DFT results

Ag7Cu3 (space group P4/mmm) by DFT (PBEsol) → formation energy 0.03 eV per atom
hcp Ba (10-10) surface, 3.8 Å thin film by HSE03 → calculated band gap 0.00 eV; vs observed: bulk Ba (bcc, Im-3m): band gap 0 eV (a metal, no gap)
Ti4Mo2Si5 (space group C2/c, No. 15), Ge_Si defect (next to 4 Mo, 3 Si and 3 Ti), 1/20 substitution by TM (remark: doubtful: it includes the strain energy of another functional's geometry) → substitution energy 0.49 eV
Hg3ZnSe2Te2 (11-20) surface (space group R3m, No. 160), 4.4 Å thin film by AM05 → calculated smallest direct gap 1.809 eV
Gd2CuO4 (space group Cmce, No. 64), neutral Gd_Cu defect, 28 atoms per supercell by DFT (r2SCAN) → density of states within about 0.4 eV of the Fermi level 0.061 states/eV per atom, spin polarisation near the Fermi level 2.71 %, net spin moment of the cell 63 μB, largest spin moment on one atom 6.913 μB
Sn3As2Se6 (space group P-3, No. 147), Ag_Sn defect (6-fold site), 1/9 substitution by MS-PBEl (remark: doubtful: it includes the strain energy of another functional's geometry) → substitution energy 0.61 eV
CaCu2Si (11-20) surface (space group R-3m, No. 166), 4.1 Å thin film by DFT (PBEsol) → surface energy 1.21 J/m²
Ag2HgSiSe3Te (010) surface (space group Cm, No. 8), 8.3 Å thin film by r2SCAN+SOC → ionization energy 5.84 eV
La2NiCuGe2 (space group P-6m2, No. 187) by r2SCAN+rVV10 → formation energy -0.75 eV per atom
Ga3N2P (space group P3m1, No. 156), neutral v_Ga defect (next to 3 N), 24 atoms per supercell by TM → density of states within about 0.4 eV of the Fermi level 0.295 states/eV per atom
Y4Pd2Ag (10-11) surface (space group R-3m, No. 166), 8.4 Å thin film by DFT (PBEsol) → density of states within about 0.2 eV of the Fermi level 0.926 states/eV per atom
VW (space group P4/nmm), (110) surface, 8.7 Å film by rev-vdW-DF2 → work function 5.04 eV